Computed values

At the DD-r2SCANH with spin-orbit coupling level, monoclinic SrAl4O7 in C2/c shows a computed band gap of 7.83 eV. In experiments on SrAl4O7 (C2/c), the optical gap is 5.11 eV (powder, doped with 15% Dy3+, combustion synthesis, UV absorption).

At the HSEsol level, orthorhombic Cs2Te5 in Cmcm shows a computed band gap of 0.91 eV.

At the r2SCAN+D4 level, C2Cl4F2 in Pnma shows a computed band gap of 5.32 eV.

According to hybrid DFT (HSE06), tetragonal Tl2MgCl4 in I4/mmm has a computed band gap of 4.81 eV.

According to HSE06+D3, monoclinic Cu2MgSiSe2S2 in C2 has a computed band gap of 2.68 eV.

At the r2SCAN+rVV10 level, tetragonal Sc3Pt2 in P4/mbm shows a computed band gap of 0.00 eV.

At the hybrid DFT (HSE06) level, trigonal Al2V4O9 in P-3c1 shows a computed band gap of 2.34 eV.

At the hybrid DFT (HSE06) level, rock-salt NaCl in Fm-3m shows a computed band gap of 6.46 eV. In experiments on it, the band gap is 8.97 eV.